Relaxed structures from a DFT study of interstitial H in amorphous In-Al-Zn oxide (In:Al:Zn = 3:1:2)

They can include metastable forms and reference structures, such as a clean host or a free molecule. Learned potentials proposed many of the starting structures, and made any amorphous part.

A periodic cell (Al11HIn33O88Zn22, charge +1), relaxed in r2SCAN:
155
Lattice="12.6124 0 0 0 12.6124 0 0 0 12.6124" pbc="T T T"
O 6.711 1.509 0.047
O 7.445 6.094 0.03
In 1.076 2.889 0.146
O 0.792 0.798 0.281
Al 8.621 4.769 0.259
O 10.222 5.505 0.316
In 8.852 8.096 0.303
Al 6.144 12.461 0.375
Zn 3.203 11.108 0.634
Zn 1.499 8.085 0.735
O 9.674 10.047 0.659
O 4.565 9.607 0.779
O 12.121 7.762 0.941
O 1.463 10.047 1.054
O 4.587 12.448 1.235
O 2.828 2.862 1.386
In 2.833 5.062 1.468
In 11.755 9.918 1.474
O 0.66 4.443 1.575
O 7.168 11.628 1.573
In 9.24 11.997 1.74
Zn 6.998 2.396 1.848
O 7.918 4.16 1.752
In 11.686 5.824 1.821
O 4.824 5.625 1.9
Zn 0.513 0.342 2.138
In 6.849 6.184 2.057
O 2.457 7.161 2.118
Zn 4.161 7.991 2.079
O 11.368 11.984 2.116
O 8.726 7.242 2.164
In 3.769 1.371 2.447
In 5.713 10.36 2.433
O 5.99 8.199 2.708
O 8.585 1.558 2.794
O 2.267 12.285 2.852
Zn 2.037 10.293 3.001
O 5.503 2.643 3.05
O 10.746 4.474 3.134
Zn 9.111 3.537 3.194
O 10.507 9.234 3.202
Zn 1.057 3.496 3.371
O 3.787 9.739 3.53
O 0.227 10.133 3.493
O 0.622 1.621 3.635
O 2.654 4.663 3.624
Al 9.267 8.084 3.575
O 12.609 6.51 3.746
In 4.743 4.713 3.853
Zn 11.347 11.422 4.009
O 6.665 5.762 4.064
O 9.301 11.814 4.088
Al 8.814 0.895 4.42
O 5.949 11.032 4.419
O 3.795 1.296 4.545
In 2.074 6.576 4.451
In 12.054 8.47 4.483
O 8.022 8.81 4.602
O 10.119 7.102 4.84
In 6.053 7.735 4.828
In 2.081 0.204 4.928
In 11.323 5.263 4.939
O 8.315 3.829 5.018
Zn 7.818 10.807 4.977
In 5.691 1.849 5.13
O 4.161 6.737 5.057
Al 4.408 10.375 5.065
O 10.078 1.892 5.21
O 0.264 3.803 5.262
O 7.454 0.843 5.515
In 12.137 1.81 5.451
O 1.269 8.247 5.522
O 12.366 12.247 5.527
O 5.564 3.992 5.617
Al 7.144 4.972 5.661
O 3.203 11.265 5.991
O 5.067 9.153 6.192
Al 9.357 3.181 6.256
O 7.25 6.717 6.328
O 2.055 5.674 6.42
In 9.146 8.174 6.431
O 11.222 9.165 6.421
O 1.518 1.568 6.512
O 10.448 4.5 6.637
Zn 11.502 11.017 6.804
In 1.719 3.712 6.899
O 8.173 10.083 6.928
O 5.498 1.853 7.28
In 3.538 6.825 7.259
In 0.529 8.537 7.444
O 7.349 4.535 7.528
Zn 5.243 3.93 7.577
O 11.716 1.649 7.692
O 8.95 2.219 7.694
O 10.051 12.029 7.695
Zn 7.211 1.207 7.797
In 6.203 9.812 7.8
O 0.676 10.689 7.913
In 0.726 0.233 8.005
In 2.956 10.61 8.03
O 5.135 5.892 8.134
Al 6.882 6.344 8.077
O 9.411 7.134 8.146
O 3.416 3.391 8.22
Zn 10.706 5.724 8.151
Al 10.16 1.063 8.256
Zn 3.946 1.477 8.308
O 12.359 6.846 8.322
O 2.59 8.53 8.25
Al 8.713 11.091 8.313
O 7.177 11.961 8.524
O 2.72 0.011 8.628
O 0.611 4.095 8.658
O 6.809 8.086 8.658
O 4.791 10.489 9.156
Al 0.679 5.74 9.298
O 2.419 6.054 9.325
In 8.341 3.93 9.371
O 10.43 4.306 9.492
In 12.038 2.72 9.621
O 7.565 5.91 9.75
O 9.163 10.136 9.677
O 7.276 2.113 9.808
In 8.592 8.057 9.824
Zn 5.646 12.207 9.816
O 0.386 0.739 10.017
O 10.235 1.212 9.999
In 3.222 4.291 10.194
O 4.551 1.139 10.253
Zn 2.756 7.734 10.279
In 2.467 0.647 10.78
O 5.158 4.324 10.945
O 12.604 5.736 10.931
Zn 5.732 2.486 11.028
O 2.17 2.691 10.978
O 4.538 7.717 11.011
In 6.005 6.253 11.097
O 10.179 8.081 11.264
O 1.255 8.373 11.338
Zn 10.17 10.226 11.303
In 8.587 1.572 11.388
Zn 10.989 4.636 11.39
In 5.463 9.524 11.428
O 2.702 11.319 11.377
Zn 12.016 7.496 11.518
O 7.295 8.472 11.527
O 6.127 11.484 11.542
O 8.689 3.645 11.561
Zn 1.083 10.324 11.573
In 11.66 0.451 11.737
O 11.828 2.842 11.716
H 1.54 5.574 11.813
O 11.891 10.915 11.819
O 2.477 5.356 12.031
O 9.704 0.35 12.553

A periodic cell (Al11HIn33O88Zn22, charge +1), relaxed in HSE06:
155
Lattice="12.6124 0 0 0 12.6124 0 0 0 12.6124" pbc="T T T"
O 6.726 1.481 0.024
O 7.367 6.052 0.027
In 1.083 2.899 0.138
O 0.733 0.842 0.299
Al 8.6 4.792 0.269
O 10.183 5.581 0.321
In 8.992 8.061 0.322
Al 6.157 12.438 0.366
Zn 3.218 11.136 0.644
Zn 1.503 8.094 0.744
O 9.749 10.036 0.655
O 4.565 9.62 0.831
O 12.126 7.753 0.939
O 1.432 10.051 1.076
O 4.621 12.46 1.257
O 2.774 2.854 1.468
In 2.825 5.06 1.491
In 11.769 9.899 1.522
O 7.201 11.588 1.534
O 0.651 4.442 1.575
In 9.27 11.987 1.706
Zn 7.006 2.392 1.837
O 7.913 4.162 1.751
In 11.697 5.821 1.817
O 4.818 5.553 1.917
In 6.808 6.192 2.049
Zn 0.508 0.359 2.138
O 2.451 7.143 2.118
O 11.377 11.963 2.117
O 8.669 7.254 2.164
Zn 4.099 8.059 2.201
In 5.751 10.355 2.438
In 3.796 1.376 2.454
O 5.964 8.195 2.734
O 8.608 1.56 2.758
O 2.272 12.3 2.852
Zn 2.001 10.327 3.024
O 5.517 2.626 3.05
O 10.732 4.494 3.115
Zn 9.105 3.542 3.187
O 10.515 9.148 3.177
Zn 1.08 3.473 3.364
O 3.759 9.73 3.517
O 0.198 10.126 3.534
O 2.656 4.666 3.646
Al 9.246 8.053 3.588
O 0.619 1.605 3.667
O 12.594 6.497 3.757
In 4.744 4.691 3.855
Zn 11.359 11.46 4.021
O 6.652 5.766 4.063
O 9.312 11.814 4.053
Al 8.821 0.895 4.379
O 5.935 11.031 4.392
O 3.816 1.304 4.545
In 2.049 6.542 4.483
In 12.031 8.448 4.495
O 8.027 8.818 4.616
In 6.046 7.72 4.833
In 2.089 0.252 4.917
In 11.305 5.245 4.922
O 10.095 7.083 4.859
O 8.311 3.836 5.017
Al 4.399 10.372 5.034
Zn 7.811 10.844 4.98
In 5.714 1.842 5.131
O 4.139 6.744 5.066
O 10.072 1.9 5.187
O 0.254 3.799 5.266
O 7.446 0.798 5.432
In 12.123 1.815 5.46
O 1.235 8.211 5.528
O 5.572 3.986 5.608
O 12.342 12.263 5.557
Al 7.141 4.978 5.661
O 3.179 11.266 5.928
O 5.072 9.156 6.148
Al 9.349 3.178 6.248
O 7.235 6.724 6.325
O 2.06 5.657 6.445
In 9.139 8.189 6.432
O 11.212 9.154 6.423
O 1.504 1.577 6.511
O 10.446 4.495 6.625
Zn 11.493 11.005 6.822
In 1.695 3.71 6.911
O 8.147 10.104 6.937
In 3.537 6.823 7.246
O 5.516 1.86 7.27
In 0.529 8.528 7.442
O 7.355 4.549 7.529
Zn 5.234 3.942 7.564
O 11.702 1.655 7.686
O 8.941 2.209 7.675
O 10.053 12.02 7.723
In 6.195 9.773 7.768
Zn 7.191 1.246 7.918
In 2.932 10.618 7.944
O 0.678 10.688 7.895
In 0.709 0.243 7.997
Zn 10.701 5.745 8.129
O 5.134 5.905 8.121
Al 6.885 6.352 8.075
O 9.383 7.142 8.14
Al 10.149 1.062 8.249
O 3.406 3.387 8.209
O 2.593 8.528 8.217
Zn 3.949 1.472 8.279
O 12.367 6.848 8.331
Al 8.7 11.098 8.33
O 2.697 0.013 8.592
O 7.214 12.004 8.587
O 0.63 4.093 8.691
O 6.814 8.088 8.674
O 4.757 10.54 8.978
Al 0.684 5.747 9.314
In 8.356 3.964 9.37
O 2.424 6.058 9.359
O 10.424 4.335 9.483
In 11.997 2.742 9.604
O 9.164 10.119 9.666
O 7.307 2.175 9.831
O 7.55 5.912 9.754
In 8.596 8.063 9.834
Zn 5.609 12.121 9.813
O 0.393 0.79 9.993
O 10.236 1.248 9.988
O 4.566 1.101 10.208
In 3.186 4.267 10.18
Zn 2.806 7.755 10.27
In 2.478 0.644 10.725
O 5.122 4.281 10.907
O 12.605 5.747 10.938
Zn 5.718 2.447 11.011
O 2.243 2.657 11.034
O 4.607 7.714 11.021
In 5.976 6.165 11.081
O 10.224 8.083 11.233
O 1.306 8.388 11.347
Zn 10.203 10.217 11.279
In 8.613 1.612 11.4
Zn 10.974 4.662 11.403
O 2.682 11.37 11.419
Zn 12.066 7.519 11.505
O 8.738 3.671 11.575
O 7.424 8.49 11.598
In 5.585 9.431 11.601
Zn 1.084 10.337 11.588
O 6.071 11.426 11.557
In 11.671 0.467 11.709
O 11.85 2.888 11.689
O 11.904 10.965 11.722
H 1.541 5.557 11.829
O 2.458 5.289 12.053
O 9.719 0.366 12.536

A periodic cell (Al11In33O88Zn22), relaxed in r2SCAN:
154
Lattice="12.6124 0 0 0 12.6124 0 0 0 12.6124" pbc="T T T"
O 6.731 1.501 0.036
O 7.489 6.105 0.025
In 1.041 2.907 0.15
O 0.777 0.807 0.287
Al 8.635 4.759 0.26
O 10.24 5.458 0.33
In 8.823 8.147 0.323
Al 6.122 12.457 0.35
Zn 3.208 11.114 0.579
O 4.577 9.701 0.7
O 9.652 10.093 0.673
Zn 1.44 8.121 0.89
O 12.051 7.787 1.028
O 1.431 10.1 1.065
O 4.537 12.531 1.143
O 2.797 2.861 1.387
In 2.853 5.079 1.408
In 11.732 9.962 1.477
O 0.658 4.456 1.553
O 7.137 11.651 1.573
O 7.929 4.144 1.745
In 9.213 12.035 1.749
Zn 7.001 2.386 1.833
O 4.888 5.57 1.847
In 11.679 5.803 1.836
In 6.876 6.192 2.047
Zn 0.506 0.365 2.149
O 2.415 7.125 2.148
O 11.354 12.013 2.132
O 8.772 7.237 2.161
In 3.766 1.389 2.438
In 5.702 10.299 2.371
Zn 4.153 7.776 2.558
O 6.065 8.204 2.665
O 8.585 1.545 2.796
O 2.257 12.315 2.878
O 5.52 2.642 3.044
Zn 2.041 10.33 2.983
Zn 9.1 3.539 3.204
O 10.747 4.448 3.164
O 10.505 9.267 3.219
Zn 1.104 3.504 3.344
O 3.78 9.733 3.509
O 0.234 10.153 3.507
O 0.604 1.667 3.628
O 2.667 4.642 3.593
Al 9.291 8.085 3.575
O 0.004 6.479 3.744
In 4.764 4.742 3.806
Zn 11.347 11.431 4.018
O 6.755 5.763 4.061
O 9.296 11.819 4.098
Al 8.813 0.898 4.43
O 4.215 6.844 4.445
In 12.07 8.458 4.446
O 5.954 10.996 4.37
O 3.801 1.317 4.541
In 2.096 6.531 4.493
O 8.051 8.805 4.606
O 10.141 7.109 4.841
In 6.128 7.728 4.824
In 2.098 0.217 4.945
Zn 7.812 10.798 4.95
O 8.283 3.777 5.029
In 11.34 5.271 4.95
Al 4.421 10.354 5.044
In 5.69 1.895 5.122
O 10.093 1.888 5.206
O 0.323 3.861 5.307
O 7.442 0.852 5.514
In 12.161 1.862 5.453
O 1.229 8.175 5.514
O 12.38 12.292 5.512
O 5.542 4.044 5.608
Al 7.151 4.968 5.664
O 3.235 11.266 5.979
Al 9.362 3.167 6.25
O 5.092 9.119 6.151
O 7.282 6.713 6.34
O 2.432 5.637 6.41
In 9.181 8.188 6.439
O 11.22 9.203 6.393
O 1.534 1.6 6.514
O 10.429 4.502 6.62
Zn 11.502 11.059 6.783
In 1.777 3.749 6.924
O 8.18 10.085 6.91
O 5.492 1.884 7.269
In 0.487 8.58 7.419
O 7.325 4.541 7.534
Zn 5.215 3.968 7.577
Zn 7.207 1.195 7.748
O 11.71 1.67 7.684
O 8.943 2.214 7.68
In 3.419 6.862 7.737
O 10.036 12.046 7.668
In 6.202 9.811 7.768
O 0.633 10.748 7.891
In 0.726 0.264 7.996
In 2.949 10.645 8.037
O 5.154 5.921 8.147
Al 6.891 6.361 8.085
O 2.486 8.641 8.149
Al 10.157 1.071 8.249
Zn 10.714 5.709 8.155
O 12.417 6.778 8.175
O 9.477 7.173 8.164
Zn 3.964 1.502 8.333
O 3.428 3.413 8.294
Al 8.713 11.094 8.295
O 7.168 11.954 8.484
O 2.721 0.04 8.618
O 6.838 8.105 8.643
O 0.622 4.112 8.654
O 4.8 10.489 9.131
Al 0.646 5.756 9.321
In 8.303 3.918 9.364
O 2.384 6.074 9.437
O 10.395 4.259 9.451
In 12.046 2.732 9.61
O 7.595 5.932 9.747
O 9.175 10.15 9.662
O 7.295 2.065 9.79
In 8.601 8.064 9.837
Zn 5.661 12.203 9.797
O 0.383 0.752 10.008
O 10.239 1.185 9.991
O 4.545 1.119 10.262
In 3.246 4.266 10.307
In 2.454 0.643 10.787
O 5.276 4.266 10.815
O 12.436 5.775 10.852
Zn 5.765 2.432 11.029
O 2.142 2.676 10.999
O 4.589 7.669 10.963
In 6.027 6.204 11.124
Zn 2.721 7.186 11.118
O 10.163 8.111 11.302
Zn 10.161 10.238 11.305
O 2.664 11.304 11.329
In 8.602 1.562 11.374
Zn 10.942 4.615 11.359
In 5.449 9.516 11.394
O 8.675 3.643 11.55
O 1.21 8.318 11.49
O 7.306 8.509 11.525
O 6.16 11.489 11.509
Zn 11.982 7.469 11.619
Zn 1.082 10.266 11.574
In 11.664 0.448 11.727
O 11.805 2.83 11.699
O 11.89 10.909 11.816
O 2.763 5.442 12.016
O 9.716 0.366 12.561

A periodic cell (Al11In33O88Zn22), relaxed in HSE06:
154
Lattice="12.6124 0 0 0 12.6124 0 0 0 12.6124" pbc="T T T"
O 6.748 1.469 0.011
O 7.432 6.067 0.029
In 1.033 2.906 0.146
O 0.706 0.847 0.31
Al 8.623 4.771 0.271
O 10.211 5.518 0.333
In 8.971 8.115 0.344
Al 6.137 12.433 0.341
Zn 3.224 11.146 0.596
O 9.729 10.086 0.667
O 4.568 9.708 0.772
Zn 1.429 8.132 0.909
O 12.042 7.778 1.025
O 1.383 10.105 1.093
O 4.574 12.543 1.167
In 2.852 5.088 1.413
O 2.708 2.852 1.51
O 0.658 4.47 1.522
In 11.74 9.948 1.531
O 7.168 11.608 1.537
O 7.929 4.138 1.745
In 9.238 12.038 1.721
Zn 7.008 2.378 1.822
In 11.689 5.797 1.83
O 4.888 5.513 1.856
In 6.843 6.205 2.04
O 2.416 7.115 2.139
O 11.352 11.995 2.144
Zn 0.497 0.373 2.152
O 8.732 7.24 2.164
In 3.795 1.391 2.445
In 5.732 10.303 2.397
Zn 4.108 7.836 2.618
O 6.042 8.206 2.684
O 8.599 1.533 2.77
O 2.261 12.325 2.874
O 5.53 2.625 3.038
Zn 2.011 10.355 3.01
O 10.741 4.457 3.142
Zn 9.096 3.54 3.201
O 10.5 9.205 3.211
Zn 1.172 3.453 3.294
O 3.763 9.742 3.507
O 0.206 10.141 3.548
O 2.665 4.661 3.604
Al 9.273 8.053 3.591
O 0.606 1.649 3.657
O 12.599 6.473 3.743
In 4.756 4.756 3.815
Zn 11.35 11.462 4.036
O 6.747 5.777 4.059
O 9.295 11.82 4.088
Al 8.813 0.899 4.407
O 5.953 11.014 4.358
O 3.814 1.328 4.538
In 2.075 6.51 4.508
O 4.195 6.843 4.456
In 12.042 8.436 4.459
O 8.05 8.8 4.62
In 6.115 7.721 4.822
In 2.099 0.263 4.928
In 11.336 5.245 4.927
O 10.124 7.09 4.861
O 8.283 3.8 5.028
Al 4.42 10.369 5.022
Zn 7.817 10.804 4.951
In 5.702 1.904 5.116
O 10.089 1.903 5.179
O 0.317 3.852 5.314
O 7.438 0.861 5.473
In 12.15 1.869 5.455
O 1.192 8.138 5.515
O 12.356 12.306 5.536
O 5.544 4.049 5.596
Al 7.145 4.981 5.665
O 3.21 11.279 5.92
O 5.099 9.129 6.107
Al 9.357 3.169 6.237
O 7.253 6.724 6.344
O 2.417 5.625 6.422
In 9.173 8.192 6.443
O 11.212 9.191 6.402
O 1.523 1.606 6.512
O 10.433 4.499 6.604
Zn 11.495 11.049 6.801
In 1.75 3.748 6.931
O 8.159 10.088 6.92
O 5.5 1.898 7.255
In 0.481 8.571 7.412
O 7.322 4.557 7.535
Zn 5.202 3.98 7.566
O 11.695 1.669 7.674
O 8.941 2.21 7.66
In 3.393 6.847 7.74
In 6.194 9.769 7.74
O 10.034 12.035 7.688
Zn 7.194 1.214 7.8
In 2.924 10.653 7.945
O 0.635 10.753 7.875
In 0.712 0.275 7.988
Zn 10.708 5.728 8.131
O 5.139 5.936 8.142
Al 6.882 6.368 8.091
O 2.481 8.64 8.096
Al 10.145 1.067 8.237
O 12.417 6.787 8.2
O 9.438 7.171 8.161
Zn 3.963 1.496 8.299
O 3.41 3.409 8.287
Al 8.7 11.093 8.307
O 7.201 11.989 8.527
O 2.699 0.039 8.586
O 0.634 4.109 8.681
O 6.832 8.105 8.672
O 4.762 10.544 8.945
Al 0.645 5.758 9.335
In 8.312 3.944 9.357
O 10.385 4.288 9.441
O 2.385 6.078 9.454
In 11.993 2.753 9.583
O 9.173 10.13 9.652
O 7.333 2.111 9.797
O 7.572 5.926 9.755
In 8.6 8.065 9.85
Zn 5.626 12.113 9.786
O 0.402 0.819 9.984
O 10.246 1.213 9.975
O 4.561 1.078 10.211
In 3.222 4.25 10.297
In 2.472 0.643 10.729
O 5.248 4.212 10.779
O 12.445 5.776 10.862
Zn 5.762 2.383 10.994
O 2.243 2.648 11.094
In 6.004 6.102 11.126
Zn 2.767 7.179 11.137
O 4.663 7.65 11.051
O 10.211 8.108 11.268
Zn 10.196 10.227 11.277
In 8.627 1.596 11.377
Zn 10.932 4.637 11.371
O 2.64 11.359 11.385
O 1.261 8.325 11.511
O 6.101 11.427 11.522
O 8.714 3.663 11.559
Zn 12.033 7.483 11.607
O 7.438 8.532 11.602
In 5.572 9.422 11.588
Zn 1.083 10.277 11.593
In 11.674 0.461 11.69
O 11.822 2.869 11.665
O 11.906 10.96 11.705
O 2.813 5.428 12.019
O 9.73 0.38 12.541

A periodic cell (Al11HIn33O88Zn22, charge +1), relaxed in r2SCAN:
155
Lattice="12.6124 0 0 0 12.6124 0 0 0 12.6124" pbc="T T T"
O 6.724 1.52 0.04
O 7.504 6.093 0.023
In 1.033 2.841 0.192
O 0.774 0.763 0.296
Al 8.656 4.751 0.261
O 10.257 5.477 0.324
In 8.841 8.108 0.311
Al 6.117 12.474 0.355
Zn 3.214 11.125 0.562
O 4.591 9.72 0.692
O 9.643 10.064 0.668
Zn 1.462 8.137 0.864
O 12.075 7.781 1.004
O 1.442 10.103 1.049
O 4.519 12.554 1.123
O 2.819 2.876 1.364
O 0.662 4.456 1.54
In 2.831 5.063 1.46
In 11.726 9.944 1.478
O 7.122 11.66 1.584
O 7.941 4.142 1.743
In 9.204 12.022 1.746
Zn 7.005 2.389 1.838
O 4.862 5.546 1.818
In 11.686 5.817 1.844
In 6.864 6.18 2.033
O 2.41 7.11 2.124
O 11.343 11.99 2.131
Zn 0.491 0.336 2.164
O 8.768 7.224 2.16
In 3.759 1.39 2.44
In 5.707 10.287 2.377
Zn 4.134 7.778 2.571
O 6.049 8.185 2.659
O 8.591 1.541 2.797
O 2.254 12.312 2.886
O 5.515 2.64 3.04
Zn 2.043 10.33 2.969
Zn 9.118 3.526 3.193
O 10.769 4.437 3.153
O 10.511 9.252 3.222
Zn 1.064 3.508 3.369
O 3.772 9.713 3.511
O 0.24 10.133 3.501
O 0.585 1.665 3.616
O 2.653 4.622 3.62
Al 9.289 8.076 3.571
In 4.763 4.725 3.801
O 0.007 6.479 3.755
O 6.738 5.753 4.043
Zn 11.34 11.41 4.018
O 9.293 11.809 4.1
Al 8.819 0.89 4.43
O 5.947 10.96 4.385
O 3.798 1.311 4.542
In 2.084 6.521 4.507
O 4.202 6.826 4.451
In 12.073 8.456 4.467
O 8.049 8.799 4.603
O 10.14 7.101 4.842
In 6.125 7.719 4.814
In 11.324 5.262 4.948
In 2.107 0.194 4.955
O 8.311 3.792 5.016
Zn 7.81 10.795 4.952
In 5.694 1.878 5.109
Al 4.409 10.323 5.053
O 10.091 1.879 5.221
O 0.308 3.849 5.313
O 7.449 0.851 5.516
In 12.157 1.835 5.45
O 12.382 12.269 5.512
O 5.557 4.031 5.596
Al 7.159 4.963 5.646
O 1.228 8.16 5.553
O 3.234 11.242 5.995
O 5.066 9.078 6.168
Al 9.362 3.169 6.255
O 7.267 6.703 6.326
O 2.404 5.63 6.422
In 9.176 8.191 6.43
O 11.221 9.189 6.413
O 1.533 1.582 6.509
O 10.441 4.495 6.635
Zn 11.503 11.048 6.79
In 1.774 3.725 6.904
O 8.164 10.08 6.921
O 5.505 1.879 7.259
O 7.355 4.529 7.519
In 0.494 8.578 7.454
Zn 5.243 3.943 7.552
Zn 7.219 1.2 7.741
O 11.721 1.661 7.692
O 8.956 2.222 7.699
In 3.458 6.863 7.674
O 10.042 12.037 7.678
In 6.196 9.784 7.773
O 0.647 10.733 7.91
In 0.732 0.252 8.003
Zn 10.712 5.721 8.143
Al 6.909 6.336 8.074
O 9.44 7.148 8.143
In 2.958 10.631 8.06
O 5.162 5.886 8.157
O 2.504 8.611 8.22
Al 10.166 1.063 8.254
Zn 3.981 1.471 8.303
O 3.439 3.387 8.254
O 12.393 6.812 8.277
Al 8.707 11.095 8.3
O 7.181 11.979 8.496
O 2.73 0.034 8.616
O 0.659 4.103 8.669
O 6.826 8.075 8.651
O 4.819 10.49 9.147
Al 0.663 5.742 9.327
In 8.357 3.911 9.357
O 2.413 6.07 9.421
O 10.454 4.298 9.48
In 12.057 2.723 9.614
O 7.601 5.898 9.741
O 9.161 10.142 9.666
O 7.276 2.113 9.805
In 8.606 8.061 9.821
Zn 5.676 12.226 9.8
O 0.401 0.759 10.016
O 10.242 1.198 9.995
In 3.238 4.243 10.216
O 4.552 1.15 10.253
In 2.475 0.66 10.779
Zn 2.749 7.413 10.877
Zn 5.749 2.484 11.044
O 2.152 2.708 11.028
O 5.163 4.324 10.97
O 12.6 5.727 10.956
O 4.605 7.684 10.985
In 6.063 6.233 11.112
O 10.175 8.085 11.278
Zn 10.14 10.24 11.31
O 2.665 11.313 11.311
In 8.585 1.559 11.378
Zn 10.984 4.603 11.391
In 5.484 9.541 11.399
O 1.205 8.347 11.45
O 7.304 8.468 11.514
O 6.184 11.513 11.509
O 8.721 3.638 11.55
Zn 11.986 7.472 11.597
Zn 1.067 10.31 11.57
In 11.653 0.439 11.724
O 11.821 2.816 11.711
H 1.514 5.541 11.833
O 11.873 10.906 11.813
O 2.49 5.519 12.011
O 9.7 0.343 12.549

A periodic cell (Al11HIn33O88Zn22, charge +1), relaxed in HSE06:
155
Lattice="12.6124 0 0 0 12.6124 0 0 0 12.6124" pbc="T T T"
O 6.739 1.484 0.016
O 7.453 6.058 0.026
In 1.038 2.842 0.182
O 0.706 0.802 0.317
Al 8.647 4.764 0.272
O 10.233 5.531 0.33
In 8.98 8.08 0.331
Al 6.134 12.445 0.35
Zn 3.229 11.156 0.587
O 9.724 10.055 0.661
O 4.567 9.708 0.771
Zn 1.453 8.141 0.888
O 12.068 7.769 1.007
O 1.39 10.103 1.08
O 4.57 12.546 1.173
O 2.784 2.868 1.418
O 0.662 4.449 1.531
In 2.83 5.056 1.475
In 11.738 9.931 1.529
O 7.162 11.606 1.542
O 7.941 4.137 1.742
In 9.232 12.024 1.717
Zn 7.012 2.383 1.825
O 4.861 5.503 1.823
In 11.699 5.805 1.839
In 6.836 6.194 2.025
O 2.412 7.094 2.121
O 11.341 11.974 2.144
Zn 0.48 0.348 2.167
O 8.729 7.233 2.164
In 3.789 1.401 2.441
In 5.727 10.298 2.402
Zn 4.098 7.828 2.614
O 6.033 8.192 2.676
O 8.604 1.531 2.772
O 2.257 12.326 2.876
O 5.527 2.634 3.036
Zn 2.012 10.355 2.999
O 10.765 4.442 3.135
Zn 9.114 3.525 3.19
O 10.508 9.195 3.215
Zn 1.081 3.489 3.364
O 3.755 9.723 3.507
O 0.213 10.126 3.543
O 0.594 1.648 3.65
O 2.653 4.624 3.63
Al 9.27 8.052 3.586
In 4.76 4.736 3.804
O 12.604 6.465 3.755
O 6.733 5.765 4.036
Zn 11.338 11.435 4.037
O 9.292 11.812 4.091
Al 8.817 0.894 4.408
O 5.942 10.985 4.372
O 3.814 1.325 4.533
In 2.07 6.501 4.516
O 4.184 6.819 4.452
In 12.048 8.434 4.475
O 8.05 8.801 4.622
In 6.112 7.712 4.806
In 2.108 0.25 4.928
In 11.309 5.246 4.929
O 10.12 7.086 4.859
O 8.313 3.815 5.014
Al 4.406 10.341 5.028
Zn 7.808 10.81 4.958
In 5.707 1.888 5.103
O 10.084 1.896 5.198
O 0.294 3.841 5.315
O 7.444 0.856 5.474
In 12.14 1.837 5.457
O 1.19 8.121 5.548
O 12.351 12.284 5.538
O 5.562 4.037 5.581
Al 7.156 4.977 5.644
O 3.205 11.261 5.926
O 5.07 9.087 6.114
Al 9.356 3.176 6.246
O 7.237 6.715 6.327
O 2.392 5.617 6.429
In 9.17 8.203 6.434
O 11.211 9.177 6.417
O 1.519 1.59 6.505
O 10.443 4.498 6.623
Zn 11.492 11.037 6.81
In 1.746 3.724 6.908
O 8.134 10.093 6.938
O 5.512 1.894 7.244
In 0.49 8.57 7.441
Zn 5.233 3.954 7.535
O 7.357 4.546 7.517
O 11.707 1.663 7.684
O 8.956 2.226 7.685
In 3.432 6.841 7.682
In 6.183 9.726 7.738
O 10.041 12.028 7.703
Zn 7.206 1.234 7.81
O 0.648 10.734 7.885
In 0.716 0.259 7.991
In 2.933 10.64 7.954
Zn 10.709 5.745 8.124
Al 6.902 6.34 8.076
O 9.406 7.152 8.139
O 2.505 8.612 8.147
Al 10.154 1.062 8.246
O 3.423 3.385 8.238
O 5.15 5.897 8.152
Zn 3.979 1.464 8.271
O 12.399 6.82 8.295
Al 8.691 11.103 8.321
O 2.706 0.032 8.582
O 7.232 12.04 8.569
O 0.675 4.106 8.695
O 6.816 8.069 8.682
O 4.783 10.555 8.941
In 8.375 3.938 9.349
Al 0.665 5.749 9.343
O 2.419 6.074 9.444
O 10.452 4.326 9.471
In 12.021 2.742 9.592
O 7.586 5.892 9.745
O 9.162 10.121 9.656
O 7.308 2.17 9.817
In 8.605 8.063 9.833
Zn 5.642 12.134 9.789
O 0.412 0.809 9.989
O 10.247 1.23 9.984
O 4.564 1.109 10.206
In 3.208 4.217 10.193
In 2.485 0.658 10.719
O 5.127 4.273 10.939
Zn 2.8 7.378 10.932
Zn 5.74 2.437 11.014
O 12.61 5.735 10.966
O 2.22 2.679 11.078
In 6.047 6.128 11.109
O 4.672 7.653 11.074
O 10.218 8.079 11.248
Zn 10.181 10.224 11.282
In 8.609 1.596 11.381
Zn 10.976 4.623 11.401
O 2.648 11.369 11.374
O 1.261 8.35 11.476
O 6.105 11.443 11.526
O 8.763 3.66 11.561
Zn 12.035 7.49 11.591
O 7.43 8.491 11.588
In 5.598 9.439 11.605
Zn 1.074 10.316 11.593
In 11.661 0.453 11.69
O 11.846 2.856 11.679
O 11.891 10.956 11.705
H 1.526 5.532 11.842
O 2.497 5.496 12.021
O 9.713 0.362 12.532
